First-principles data

Within LAK on r²SCAN geometries, an O atom (bonded to 2 In and 1 Zn; to 2 In and 2 Zn without the defect; 3.07 Å from the defect) at an O vacancy (charge 0; the missing O was bonded to 2 In and 2 Zn; nearest metals In at 1.5 Å, Zn at 1.9 Å, Zn at 2.4 Å, In at 2.5 Å and Zn at 2.9 Å) in amorphous In-Zn-O with In:Zn = 1:2 (remark: such values missed their lab check; a learned potential made the glass; includes a lasting rearrangement of the glass) is found to have a ¹⁷O C_Q of 3.34 MHz.